First-principles data

At the LDA level, wurtzite-type AlN with indium substituted on 12.5% and yttrium on 12.5% of the cation sites (fully relaxed, single Al36In6Y6N48 SQS, single domain) (remark: not checked against measurements) shows an elastic tensor component C11 of 307 GPa, an elastic tensor component C12 of 137 GPa, an elastic tensor component C13 of 120 GPa, an elastic tensor component C33 of 284 GPa and an elastic tensor component C44 of 86 GPa.
At the RPBE ΔSCF on r2SCAN+rVV10 geometries level, a Ge atom (bonded to 3 H, and to 2 Ni of the surface) of intact adsorbed GeH4 on bare NiSi(010), in the setting Pnma, whose b is the shortest axis (coverage 0.89 per nm²) (remark: its lab check passed, but had no case like this; the thin slab distorts; the surface is metastable, as it has a lower form; partly dissociated, with a bond stretched by over 18%; a 3p hole stands in for the 3d one; at best metastable, as a reacted form is lower) shows a Ge 3d5/2 binding energy (referenced to the Fermi level, calibrated to one measured line) of 29.94 eV.
At the optB88-vdW//rev-vdW-DF2 level, the reaction Rh(cod)(Cp)* → Rh(cyclo[CCHCHCHCH])(cod)* + H* on Rh(111) precovered with 5.1 H per nm² (1.57 nm² cell, cod: 1,5-cyclooctadiene) (remark: the same calculation in rev-vdW-DF2 missed its lab check on clean surfaces' barriers; the barrier may be too high, as the path starts above the reactants' lowest state) shows a barrier height from the adsorbed reactant to the transition state of 0.37 eV and an ETS(covered) − ETS(clean), both relative to the gas phase of -0.02 eV.
According to RPBE//r2SCAN+rVV10, the etch step *NiCl + *Cl → NiCl2(g) (the Ni is an adatom, and takes Cl from the terrace) on NiAl(110) with 6.5 Cl per nm² on its terrace (0.92 nm² cell) (remark: not checked against measurements; a structure isn't fully relaxed) has a reverse barrier height referenced to the adsorbed products of 0.18 eV.
According to r2SCAN-D4//ωB97X-D3(BJ), the gas-phase ion-pair formation e⁻ + NiCpH → NiCp⁺ + H⁻ + e⁻ (remark: not checked against measurements) has a thermodynamic threshold (T = 0 K) of 9.06 eV.
According to r²SCAN, a Zn atom (bonded to 4 O; 3.90 Å from the defect) at an O vacancy holding one H (charge -1; as H on metal; the missing O was bonded to 2 In, 1 Ga and 1 Zn; nearest metals In at 2.1 Å, Zn at 2.1 Å, Ga at 2.1 Å, In at 2.2 Å and Zn at 3.3 Å) in amorphous In-Ga-Zn oxide (In:Ga:Zn = 2:1:3) (remark: not checked against measurements; a learned potential made the glass; metals trap two of the electrons, and in HSE06 such forms are almost never as stable as charge +1; includes a lasting rearrangement of the glass; without the cell's charged background, about 0.2 eV higher per unit of positive charge; with the core hole its sign may differ) has a Zn 1s binding energy shift in the initial-state approximation, relative to the Zn mean in the pristine film of 0.38 eV and an initial-state contribution to the Zn 1s binding energy shift, referenced to the same atom with no defect present of -0.01 eV.
According to B3LYP-D4/C-PCM, the first transition state in the aqueous cleavage of the Si-N bond of SiF3-N(SiH3)2 (a cluster model of silicon nitride) by HF with H3PO4 (3 further explicit waters, etchant at 1 mol/L, its parts already together, associative path; at this point: Si-F forms and H transfer) has an internuclear distance of the scissile Si–N bond to the leaving group of 1.689 Å, a magnitude of the imaginary vibrational frequency of 186 1/cm, a Si-F distance (forming bond) of 2.258 Å and an angle of the bond being formed to the leaving-group bond of 84 °.
At the LAK on r2SCAN geometries level, Ga-site-doped InGaZnO4 (R3m, Ge/(Ge + Ga) = 6.25 at.%, N_Ge = 7.7×10²⁰ cm⁻³) (Ga/Zn layer-ordered crystal, periodic neutral dopants, pristine r2SCAN cell, no SOC) (remark: not checked against measurements) shows a ΔEV on doping (host-core aligned) of -0.031 eV, a band-unfolding weight of the VBM state of 97 %, a Ge contribution to the valence band maximum of 0.0 %, a dopant-induced CB edge shift (host-core reference) of -0.077 eV, an unfolded spectral weight of the conduction band minimum of 99 % and a CBM weight on Ge of 2.1 %.
At the LAK on r2SCAN geometries level, an O atom (neighbours Ga at 1.85 Å (which has 4 O), Ga at 1.99 Å (5 O), In at 2.23 Å (6 O), In at 2.47 Å (5 O); 3.33 Å from the defect) at an O vacancy (charge +2; the missing O was bonded to 2 Ga and 1 Zn; nearest metals Zn at 2.3 Å, Ga at 2.5 Å, Ga at 2.7 Å, In at 3.3 Å and Ga at 3.8 Å) in amorphous InGaZnO4 of low density (5.24 g/cm³) (remark: such values missed their lab check; a learned potential made the glass; includes a lasting rearrangement of the glass) shows a ¹⁷O quadrupole coupling C_Q (eQV_zz/h) of -2.62 MHz and an EFG asymmetry parameter η of 0.54.
At the RPBE + transition-state theory with r2SCAN vibrations level, v_Ca in calcium monosilicide [Cmcm] (remark: the same calculation in r2SCAN missed its lab check on diffusion in compounds) shows a lg D of the migrating defect in the [100] direction (a axis), D in cm² s⁻¹, 300 °C of -11.8.
According to r2SCAN on r2SCAN+rVV10 geometries, a Cl atom (bonded to B; accepting an H bond from O; one of 2 alike) of intact adsorbed BCl3 on hydroxylated α-cristobalite SiO2(101) (single silanols, 4.9 OH/nm²) (θ = 0.61 nm⁻²) has a ground-state Bader charge of Cl of -0.70 e, a Bader charge on core-ionised Cl, counting the hole's positive charge of 0.05 e and an extra electrons in the adsorbate's Bader volumes with the core hole relative to the ground state (overestimate of charge transfer) of 0.10.
At the RPBE//rev-vdW-DF2 level, the reaction Cu(Me-amd)* + O* → Cu(CH3NC(CH3)NCH2)* + OH* on Cu(111) (Me-amd: N,N'-dimethylacetamidinate) (remark: this method puts whole depositions too far uphill) shows a ΔrE for separately adsorbed species of -0.08 eV.
According to PBEsol, the W adatom on Si/W-terminated W5Si3-type W5Si3(101) (surface reconstruction not considered) (remark: the same calculation in r2SCAN missed its lab check on pure metals' adatoms; its lowest form is W on Si's site plus Si adatom; a lower path may exist; another, rearranged cut of this plane is lower; this ideal face wouldn't be stable in equilibrium; the path runs obliquely to this direction) has a diffusion barrier across [-1-11] measured from the lowest-energy metastable state on the pathway of 1.91 eV and a TS energy across [-1-11] relative to the unreconstructed defect of 1.91 eV.
According to r2SCAN+rVV10, one H2 molecule in hydrogenated amorphous silicon nitride (SiN:H) with 20% H (modelled as Si44N62H26) (at one cell's bottleneck, in a ring of 6 Si and 6 N atoms, centred 1.72 Å from the nearest atom of the undisturbed glass, closest contact H to H 1.76 Å, at the transition state) (remark: the glass is a bond-switching model) has a rigid-host harmonic ω_max of the guest of 4540 1/cm, a 2nd highest harmonic vibrational wavenumber of the guest in the rigid glass of 1040 1/cm, a rigid-host harmonic frequency ω of guest mode 3 (in descending order of frequency) of 750 1/cm, a 4th highest harmonic frequency of the guest (host atoms fixed) of 490 1/cm and a 5th highest harmonic frequency of the guest (host atoms fixed) of 410 1/cm.
At the RPA@PBEsol//r2SCAN+rVV10 level, acetic acid adsorbed on TiN(111), with a full layer of O in the places of the next N, and H on one O in three (molecular adsorption, coverage 1.08 nm⁻²) (remark: not checked against measurements; an idealized termination) shows an electronic adsorption energy ΔE_ads, exothermic negative of -0.80 eV.
At the transition-state theory on HSE06-D3(BJ)//r2SCAN+rVV10 level, the reaction N-H* + Ru(cymene)(chd) → N-Ru(cymene)(chd·H)* (Ru(cymene)(chd) = (1,3-cyclohexadiene)(p-cymene)ruthenium) on AlN(0001) with 0.75 ML NH2 + 0.25 ML NH3 on the surface Al atoms (1.00 nm² supercell, gas pressure 10 Pa) (remark: r2SCAN+rVV10 missed its lab check on sticking probabilities; a higher saddle may lie on the way; a lower path may exist; crowded by its periodic images; the polar slab has an unscreened field) shows an Arrhenius activation energy Ea with the adsorbed state as initial state, T = 250 °C of 2.25 eV, a log10(k/s⁻¹) from the adsorbed state at 250 °C of -9.7 and a log₁₀ of the forward reaction rate per surface site (s⁻¹) at 250 °C, back reaction ignored of -15.3.
According to HSE06 (relaxed in HSE06), vacant O site in amorphous Ga–Zn oxide (Ga:Zn = 1:1) (model 2 (162 atoms/cell)) (remark: a learned potential made the glass; not checked against measurements; corrected for the glass's own relaxation) has an Em (long-range, from the deepest site), q = +2 of 1.82 eV.
According to transition-state theory on r2SCAN+rVV10, the reaction Si2H6(g) → SiH3* + SiH3* (dissociative adsorption) at the two atoms of one dimer (bare Si and bare Si) on otherwise hydrogen-terminated silicon (001)-(2×1) with one tin atom in the nearest equivalent top site not bonded to the reaction site (2.36 nm² slab cell) (remark: this method missed its lab check on barriers) has a log10 of the surface reaction rate constant in s⁻¹, starting from the adsorbed state, at 800 °C of 10.6 and a log10 of the surface reaction rate constant in s⁻¹, starting from the adsorbed state, at 1000 °C of 10.9.
At the r2SCAN-D4//ωB97X-D3(BJ) level, IrH(PF3)2⁻ formation through loss of neutral PF3 in DEA to gaseous IrH(PF3)3 (remark: not checked against measurements) shows a thermodynamic threshold (T = 0 K) of 0.07 eV.
At the transition-state theory on rev-vdW-DF2//r2SCAN+rVV10 level, the reaction GaCl3(g) + H* → GaCl2* + HCl(g) (exchange with a surface group; the two bonds swap partners) at a surface Ge atom next to Ge on H/Si(001)-(2×1) (2.36 nm² slab cell) (remark: not checked against measurements) shows a log10 of the surface reaction rate constant in s⁻¹, starting from the adsorbed state, at 800 °C of 8.6 and a log10 of the surface reaction rate constant in s⁻¹, starting from the adsorbed state, at 1000 °C of 9.4.
According to CCSD(T)//ωB97X-D3(BJ), the gas-phase dissociative electron attachment e⁻ + SnF2(NH2)2 → SnF2(NH2) + NH2⁻ (remark: not checked against measurements) has a thermodynamic threshold (T = 0 K) of 2.46 eV.
According to optB88-vdW//rev-vdW-DF2, BH2F on W(110) (remark: the same calculation in rev-vdW-DF2 missed its lab check on binding energies) has a harmonic-oscillator adsorption free energy at 10 Pa, 200 °C of -0.84 eV, a harmonic-oscillator adsorption free energy at 10 Pa, 300 °C of -0.58 eV and a harmonic-oscillator adsorption free energy at 10 Pa, 400 °C of -0.33 eV.
At the r²SCAN level, an extra Ag atom in amorphous Ti37Al27C36 (relaxed from the largest voids, mean over sites) (remark: this method missed its lab check; a learned potential made the glass; the glass settled further at some sites; single hops understate the barrier to diffusion) shows a lowest hopping barrier (single jump) of 0.82 eV and a solution energy at the saddle point of the lowest-barrier hop, relative to bulk Ag of 1.67 eV.
At the LC-ωPBE-D3(BJ)/SMD//B3LYP-D4 level, aqueous-phase scission of the silicon–oxygen bond in Si(OH)2F-OSi(OH)3 (a molecular model for SiO2) by the HF2⁻ ion (3 extra explicit H2O, [etchant] = 1 M, associative pathway) (remark: this method missed its lab check) shows a ΔGRC relative to isolated reactants (T = 25 °C) of -3.0 kJ/mol, an activation free energy ΔG‡ from the isolated reactants to TS1 at 25 °C (H transfer with formation of the Si-F bond) of 22.8 kJ/mol, a Gibbs energy change from the separated reactants to the first intermediate (adduct) at 25 °C of 2.8 kJ/mol, a Gibbs free energy change from the separated reactants to the second intermediate, an adduct, at 25 °C of 28.7 kJ/mol, a free energy of the third transition state (Si-O bond breaking) with respect to the isolated reactants at 25 °C of 42.6 kJ/mol and a Gibbs free energy of the product complex relative to the separated reactants at 25 °C of -3.9 kJ/mol.
At the PBEsol level, O-deficient orthorhombic Pca2_1 Hf0.75Zr0.25O2 with uncompensated vacancies on 3.12% of the O sites (stress-free, one Hf24Zr8O62 SQS, homogeneous ferroelectric reversal along the tetragonal-mediated path) (remark: not checked against measurements; the band's highest image may be no saddle) shows an energy barrier for polarization reversal of 66.8 meV per formula unit.
According to HSE06, V_Si near the interface of a pseudomorphic Si0.75Ge0.25 epilayer on Si(001) (4.8 Å into the Si0.75Ge0.25 from interface 1, at a site bonded to 4 Si, Fermi level at the VBM of Si0.75Ge0.25, against Si) (remark: one site in one model; includes a wider rearrangement of the stack; not checked against measurements) has a defect formation energy E_f for q = 0 of 3.68 eV and a defect formation energy E_f for q = -2 of 4.87 eV.
According to DD-r2SCAN, Be_Si-H_i in 4H-carborundum [P63mc] (at the k site of the Si sublattice, magnetization 1 μB (charge state 0) and 0 μB (charge state -1), metastable geometry in charge state -1) has an acceptor ionization energy (0/-) of 0.44 eV and a (0/-) level's depth below the conduction band minimum of 3.06 eV.
According to HSE06, Pca2₁ HfO2 with 3.12% Ce on the cation sites (zero stress, single Hf31CeO64 SQS, single domain, axis 1 ∥ long axis, axis 3 ∥ P (fluorite reference)) (remark: not checked against measurements) has an elastic tensor component C44 of 98 GPa, an elastic tensor component C55 of 89 GPa and an elastic tensor component C66 of 132 GPa.
At the HSE06 level, Sc-Ta co-doped m-ZrO2 (P21/c), 6.25 cat% Sc and 6.25 cat% Ta (cell and ions relaxed to zero stress, single Zr28Sc2Ta2O64 SQS cell) (remark: not checked against measurements) shows a pseudocubic lattice parameter, shortest axis of 5.135 Å, an intermediate-length cell edge in the pseudocubic setting of 5.182 Å and a longest edge of the pseudocubic cell of 5.311 Å.
At the scalar-relativistic r2SCAN level, an isolated system of one neutral sodium atom and one neutral rhenium atom (vs. Ecm, classical scattering on the repulsive part of V(r), lowest state found) (remark: not checked against measurements) shows a cross section for momentum transfer at an energy of 100 eV of 3.63 Å², a cross section for momentum transfer at an energy of 300 eV of 2.14 Å², a cross section for momentum transfer at an energy of 1000 eV of 1.10 Å² and a cross section for momentum transfer at an energy of 3000 eV of 0.553 Å².
At the LDA level, tetragonal (P42/nmc) HfO2 with Sc on 6.25% of the cation sites and compensating vacancies on 1.56% of the O sites (clamped to the polar phase's (111) plane at +3% biaxial strain, in its own lowest orientation, one quasi-random Hf30Sc2O63 cell) (remark: the same calculation in r2SCAN+rVV10 missed its lab check; the tetragonal cell is distorted, and is tetragonal only on average) shows an average clamped static dielectric constant of 28.1, an out-of-plane static dielectric constant (constant strain, fourfold axis ~55° from the surface normal) of 21.7, a lowest principal static dielectric constant at constant strain of 18.8, an intermediate principal static κ at fixed strain of 24.9 and an ε_max^S (static, largest principal value) of 40.5.
According to PBE0-D3(BJ)//ωB97X-D3(BJ), the gas-phase dissociative electron attachment e⁻ + Mo(MeCp)(CO)(NO) → Mo(CO)(NO)⁻ + MeCp (remark: not checked against measurements) has a thermodynamic threshold (T = 0 K) of 3.18 eV.